Simulation summary

compound & symmetry & case & method & remark & static εr & observed \\
\hline
Ra2SrBr6 & P-62m & - & DFT-r2SCAN & - & 9.9 & - \\
TiSi3C4 & Pmm2 & - & DFT-r2SCAN & - & 13.8 & - \\
AgCuAl2O4 & P-6m2 & -2.4% biaxial strain in the (0001) plane & DFT-PBEsol & - & 10.4 & - \\
YAgSe2 & P-3m1 & - & r2SCAN+D3(BJ)-ATM & - & 20.4 & - \\
YSc4InN6 & P-3m1 & - & DFT-PBEsol & doubtful & 57.6 & - \\
Be3CdSe2Te2 & C2 & - & DFT-r2SCAN & - & 9.2 & - \\
CaZn4O5 & C2/m & - & DFT-PBEsol & - & 46.1 & - \\
Sr3CaS4 & Cmmm & - & DFT-PBEsol & - & 11.9 & - \\
SrPb5Te6 & C2/m & - & DFT-PBEsol & doubtful & 93.2 & - \\
FrK2F3 & P-3m1 & -1.2% uniaxial strain along [0001] & DFT-PBEsol & - & 8.1 & - \\
ordered ZnSe0.2Te0.8 & Imm2 & - & DFT-PBEsol & doubtful & 11.5 & - \\
gamma-TaNO & - & -2.4% biaxial strain in the (001) plane & DFT-r2SCAN & - & 29.9 & - \\
CaIn2SnO6 & R3 & +0.75% biaxial strain in the (10-10) plane & DFT-r2SCAN & - & 11.5 & - \\
BaPtO3 & P6_3mc & - & DFT-r2SCAN & - & 13.0 & - \\
K3Cu2AgC6 & C2/m & - & DFT-PBEsol & doubtful: it relaxed to a cell whose proportions differ from the given one's by over 8% & 6.3 & - \\
MgIn2SnN4 & I-42m & - & DFT-r2SCAN & doubtful & 11.6 & - \\
SrNiSeO6 & P312 & on the lattice of SrNiTeO6 & DFT (LDA) & doubtful & 12.3 & - \\
LiCaBO3 & P-1 & - & DFT-r2SCAN & - & 7.3 & - \\
wurtzite MgTe & - & -3% uniaxial strain along [11-20] & DFT-r2SCAN & - & 7.3 & unstrained MgTe (β, wurtzite, P63mc): static permittivity = 6.1 \\
vacancy-ordered double perovskite Rb2SnCl6 & - & +2% uniaxial strain along [001] & r2SCAN+D3(BJ) & - & 6.1 & - \\
K4H4TeS3 & P1 & - & DFT-PBEsol & doubtful & 8.1 & - \\
Cd3ZnS4 & P-43m & - & DFT-PBEsol & doubtful & 9.7 & - \\
PNO & I2_12_12_1 & - & DFT-PBEsol & - & 6.3 & - \\
ordered SrTa0.5Nb0.5F7 & Pm & +1.5% biaxial strain in the (001) plane, other dimensions held & DFT-r2SCAN & - & 9.3 & - \\